{"compound": "Cs2Ni3Te4 (110) surface", "space_group": "Fmmm", "system": "5.7 Å thick film", "method": "r²SCAN", "work function Φ [eV]": 2.81}
{"compound": "Au2Cu8Si", "system": "(100) thin film, thickness t ≈ 13 Å (ordered-cell indices), Pt substitution at the outermost Au sites", "method": "PBEsol", "work function Φ [eV]": 4.98}
{"compound": "Co2Sb3 (10-11) surface", "space_group": "R-3c", "system": "10.5 Å thick film", "method": "HSE06", "work function Φ [eV]": 4.66}
{"compound": "AuCu2Zn (110) surface", "space_group": "Pmmm", "system": "13.1 Å thick film", "method": "r²SCAN", "work function Φ [eV]": 4.89}
{"compound": "Tl2WBr6 (101) surface", "space_group": "I4/m", "system": "5.9 Å thick film", "method": "PBEsol", "work function Φ [eV]": 4.61}
{"compound": "TiSiNbGe3 (100) surface", "space_group": "C2", "system": "8.6 Å thick film", "method": "mBEEF", "work function Φ [eV]": 4.48}
{"compound": "Cu2SnCl6", "system": "Pd substituting for Cu in a sheet, 1 in 8", "method": "r²SCAN+D3(BJ)-ATM", "remark": "doubtful", "work function Φ [eV]": 4.90}
{"compound": "WIr5Al4 (110) surface", "space_group": "P4/mmm", "system": "4.1 Å thick film", "method": "rev-vdW-DF2", "work function Φ [eV]": 5.22}
{"compound": "FeRh2Pt (100) surface", "space_group": "I-4m2", "system": "7.6 Å thick film", "method": "LDA", "work function Φ [eV]": 5.32}
{"compound": "Ti4TaRu3Al2 (110) surface", "space_group": "P4mm", "system": "8.5 Å thick film", "method": "r²SCAN", "work function Φ [eV]": 4.46}
{"compound": "CrFeSi", "space_group": "F-43m", "system": "(110) surface, 5.6 Å film", "method": "r²SCAN+SOC", "remark": "doubtful", "work function Φ [eV]": 4.54}
{"compound": "Mg3PtPd2 (101) surface", "space_group": "P4/mmm", "system": "11.5 Å thick film", "method": "PBEsol", "work function Φ [eV]": 3.73}
{"compound": "Mg6AuGa (100) surface", "space_group": "I4/mmm", "system": "7.4 Å thick film", "method": "r²SCAN+D3(BJ)", "work function Φ [eV]": 3.87}
{"compound": "LaNi4Zn2", "space_group": "I4/mmm", "system": "(100) surface, 9.3 Å film", "method": "HSE03", "work function Φ [eV]": 3.85}
{"compound": "ScZrCu4Ga2 (11-20) surface", "space_group": "P-6m2", "system": "6.2 Å thick film", "method": "PBEsol", "work function Φ [eV]": 4.50}
{"compound": "Ta3C2", "space_group": "R-3m", "system": "(11-20) surface, 10.9 Å film", "method": "r²SCAN", "work function Φ [eV]": 3.63}